| crystal | symmetry | case | theory | remark | result | measured |
|---|---|---|---|---|---|---|
| B1 lead telluride | - | (001) face, t_film = 9.8 Å | HSE06@PBE | - | computed smallest direct gap 1.234 eV | bulk PbTe (rocksalt, Fm-3m): smallest direct gap 0.32 eV (300 K, direct) |
| ordered In₀.₅Al₀.₅N | P3m1 | - | PBE | - | computed widest gap near the Fermi level 0.878 eV; computed gap between filled and empty levels 0.878 eV | In0.5Al0.5N (alloy, wurtzite, P63mc): optical gap 2.56 eV (film, sputtered on sapphire, degenerate n-type 10^20-10^21 cm-3, Burstein-Moss shifted) |
| magnesium oxide | - | (110) face, t_film = 11.9 Å | PBEsol | - | surface energy 2.32 J/m2 | MgO (Fm-3m): mean surface energy 1.2 J/m² (approximate) |
| CrTiCN | P4/mmm | (110) face, t_film = 8.3 Å | LDA | doubtful | work function 3.98 eV | - |
| TiWAl4 | Amm2 | - | PBE | - | energy of formation -0.21 eV/atom | - |
| ordered Ta₀.₅Nb₀.₅As₀.₅P₀.₅ | Imm2 | (100) face, t_film = 8.4 Å | PBE | doubtful: it includes the strain energy of another functional's geometry | surface energy 2.39 J/m2 | - |
| Mg6CdZnO8 | P4/mmm | neutral Mg vacancy (site 3 of 3), 32-atom cell, from the pure elements | MACE-MPA-0+D3(BJ) (machine-learned potential) | - | defect formation energy 5.68 eV | - |
| HfZr7N8 | C2/m | neutral Zr vacancy (site 1 of 4), 32-atom cell, from the pure elements | PBE | doubtful | defect formation energy 2.34 eV | - |
| CdTeMoO₆ | P4̄2₁m | - | PBE0@PBE | - | computed band gap 5.35 eV | band gap 3.59 eV (tetragonal) |
| Fe₃Sn | Fm3̄m | - | PBEsol | - | density of states within about 0.2 eV of the Fermi level 0.846 states/eV per atom; mean Fermi velocity 3.336 10⁵ m/s; spin polarisation near the Fermi level -33.00 %; shear modulus (Hill average) 49.92 GPa; Young's modulus (Hill average) 136.5 GPa; elastic constant C11 188.7 GPa | - |
| SnSi₅ | Imm2 | - | PBEsol | doubtful: the gap is so narrow that the bands may be inverted | hole mass (harmonic mean over directions) 0.189 m_e | - |
| ordered BeBr₀.₅Cl₁.₅ | Cm | - | PBEsol+D3 | - | energy of formation -1.43 eV/atom | - |
| Ga₂AlAs₃ | Imm2 | (010) face, t_film = 6.0 Å | optB88-vdW | - | computed band gap 0.27 eV | - |
| ordered Sn₀.₂₅Si₀.₂₅Ge₀.₅ | P6₃mc | niobium-on-tin substitution, (0001) biaxial strain ε∥ = +0.8% (ordered-cell indexing), 12.5% Nb | PBEsol | - | lattice constant a 4.156 Å; lattice constant c 13.51 Å; mean distance from the doped site to its 4 nearest neighbours 2.516 Å; change in volume per atom 0.113 % | - |
| MoSeTe | P3̄m1 | isolated sheet, 3-layer-thick film | LDA | doubtful | electron affinity 3.93 eV | - |
| LaYTaNbO₈ | P2 | - | PBE | - | energy of formation -3.23 eV/atom | - |
| tetragonal germanium dioxide | - | (100) face, t_film = 11.1 Å | MACE-MPA-0 (machine-learned potential) | - | surface energy 0.90 J/m2 | - |
| VAuZn₂ | P4/mmm | - | PBEsol | - | volume 14.3 Å³/atom | - |
| W2S3Se | Pmn21 | - | LDA | - | computed smallest direct gap 1.326 eV | - |
| SbAsP₂ | P1 | - | SevenNet-l3i5+D3(BJ) (machine-learned potential) | - | volume 20.9 Å³/atom | - |
| SrNi₂As₂ | I4/mmm | neutral antisite nickel on the arsenic sublattice, (001) biaxial strain ε = +3% (indexed on the ordered crystal's axes), 25 atoms per cell, elemental reference states | PBE | - | defect formation energy 1.66 eV | - |
| In5AlSb6 | P1 | Zn substituting for In (site 1 of 5), 1 in 10 | LAK | doubtful: it includes the strain energy of another functional's geometry | substitution energy 0.68 eV | - |
| Ga₃Al₂BAsSb₅ | P1 | neutral boron self-interstitial, 24-site supercell, all Δμ = 0 relative to the elemental phases | LDA | doubtful | defect formation energy 2.23 eV | - |
| BaPI | Cc | (010) face, t_film = 12.7 Å | PBE | doubtful: the gap is so narrow that the bands may be crossed or inverted | computed smallest direct gap 0.190 eV | - |
| gallium phosphate | I4̄ | (100) face, t_film = 7.4 Å | PBE | - | ionization energy 8.49 eV | - |
| ordered Cd₀.₈Zn₀.₂Te | R3m | (112̄0) face, t_film = 6.8 Å | optB88-vdW | - | electron affinity 3.77 eV | - |
| cadmoselite (cadmium selenide) | - | (101̄0) face, t_film = 15.2 Å | bond-order (force field) | - | surface energy 0.64 J/m2 | - |
| CdHgZnTe₃ | Cm | (010) face, t_film = 9.2 Å | PBEsol | - | ionization energy 5.21 eV | - |
| ordered Cd₀.₅Zn₀.₅O | P4̄m2 | neutral copper interstitial defect, 32-site supercell, all Δμ = 0 relative to the elemental phases | revPBE+D3(BJ) | doubtful: it includes the strain energy of another functional's geometry | defect formation energy 1.87 eV | - |
| KAuS | Cmcm | nitrogen-on-sulfur substitution, substitution level 1/8 | r2SCAN+rVV10 | - | net spin moment of the cell 1 μB; largest spin moment on one atom 0.564 μB | - |
| Ga₃NO₃ | P6₃/m | (0001) face, t_film = 7.8 Å | SevenNet-0 (machine-learned potential) | - | surface energy 1.00 J/m2 | - |
| PbFI | - | gold-on-lead substitution in a sheet, at an equibiaxial in-plane strain of +1.5%, 1 of every 8 replaced | LDA | doubtful | work function 5.75 eV | - |